K<sub>2</sub>Mg<sub>2</sub>SbAs in Imma by LDA (remark: doubtful: it includes the strain energy of another functional's geometry) => energy of mixing ΔE<sub>mix</sub> (reference states: KMgAs and KMgSb, both in space group P4/nmm) 9.659 meV atom⁻¹